Calculated properties

Calculations on SrNpO$_2$(SeO$_3$)$_2$ in P$\bar{1}$ with r²SCAN yield a magnetic moment of 0.00 μB per atom. Calculations on NbPt9Zn2 in P4/mmm with r²SCAN yield an interband ε2 (0.5 eV) of 33, an interband ε2 (0.75 eV) of 39, an interband ε2 (1 eV) of 48, an interband ε2 (1.25 eV) of 35, an interband ε2 (1.5 eV) of 36 and an interband ε2 (2 eV) of 45. Calculations on Zn$_2$NiPaO$_6$ in C2/c with r²SCAN+U yield a field gradient Vzz (Zn) of -1.85 ×10²¹ V/m², a field gradient's asymmetry (Zn) of 0.76, a quadrupole coupling size (Zn) of 5.46 MHz, a highest NQR line (Zn) of 1.50 MHz, a field gradient Vzz (Ni) of 4.65 ×10²¹ V/m² and a field gradient's asymmetry (Ni) of 0.09. With r²SCAN, we obtain for Y$_4$PdZn$_3$ in P4/mmm a computed band gap of 0.00 eV. Calculations on SrAs$_2$O$_6$ in P6$_3$/mcm with r²SCAN+SOC yield a valence spin splitting of 0.00 meV, a valence spin splitting coefficient α of 0.00 eV Å, a conduction spin splitting of 0.00 meV and a conduction spin splitting coefficient α of 0.00 eV Å. Calculations on Ba3Sr2Al5Sn in P-6m2 with r²SCAN yield a states at Fermi level with spin-orbit coupling of 0.41 per eV per atom. Calculations on marcasite-type PtBi$_2$ with r²SCAN+rVV10 yield a unscreened plasma energy of free electrons of 4.73 eV, a least unscreened plasma energy over polarisations of 4.39 eV, a lowest plasmon of 10.89 eV, a sunlight absorbed by an opaque piece of 38 %, a daylight through a 10 nm film of 14 % and a width of hyperbolic range of 0.00 eV. Calculations on Os$_2$B$_3$ in P6$_3$/mmc with r²SCAN yield an interband ε2 (3 eV) of 13 and an interband ε2 (5 eV) of 18. Calculations on NaCa$_2$ScCl$_8$ in P2/m with HSE06 yield a computed band gap of 5.36 eV. With r²SCAN, we obtain for CoPt$_2$ in I4/mmm a formation energy of -0.15 eV per atom. With r²SCAN, we obtain for Y$_6$RuAg$_5$ in Cmmm an electrons per atom (filled shells, Y 4d) of 2.1, a band centre from the Fermi level (filled shells, Y 4d) of -1.89 eV, an electrons per atom (filled shells, Ru 4d) of 7.5, a band centre from the Fermi level (filled shells, Ru 4d) of -1.73 eV, an electrons per atom (filled shells, Ag 4d) of 9.7 and a band centre from the Fermi level (filled shells, Ag 4d) of -5.25 eV. Calculations on K3Np2PuTe6 in C2/m with r²SCAN+rVV10 yield an electrons per atom (filled shells, K 3p) of 6.0, a band centre from the valence band top (filled shells, K 3p) of -14.23 eV, an electrons per atom (filled shells, Np 6d) of 2.0, an electrons per atom (filled shells, Np 5f) of 4.2, a band centre from the valence band top (filled shells, Np 5f) of -0.73 eV and an electrons per atom (filled shells, Pu 6d) of 2.1.